{"compound": "InAlB2Sb4", "space_group": "Pmm2, No. 25", "method": "GGA-PBEsol", "speed of sound (shear waves, polycrystal) [km s⁻¹]": 2.509, "θD^el [K]": 287.5}
{"compound": "ZrSi", "space_group": "Fm-3m, No. 225", "method": "GGA-PBEsol", "electron-phonon coupling constant λ": 0.241, "conduction-electron mean free path at 300 K [nm]": 12.70}